Q: What does r²SCAN+rVV10 give for the band of the rock of CH3 bonded to Si (the highest in wavenumber of 3 such; 3 modes per cell) at the reacting site before the step O-SiMe3* + AlMe3 → O-AlMe2* + SiMe4 (earlier: SiMe3(NMe2) binds at O-H and loses NMe2 as HNMe2) on hydroxylated α-cristobalite SiO$_{2}$(101) (single silanols, 4.9 OH/nm²) (slab model with a cell area of 1.6 nm²) (remark: not checked against measurements)?
A: The infrared intensity (per cell, field normal to the surface) is 25 km/mol.